r2SCAN+rVV10 gives SrCrO2 (No. 123) a magnetic moment per atom of 0.0 Bohr magnetons per atom.